{"compound": "ZnIrF6", "space_group": "R-3", "method": "DFT (r2SCAN)", "remark": "the magnetic order is undecided", "net magnetic moment [μB/atom]": 0.1}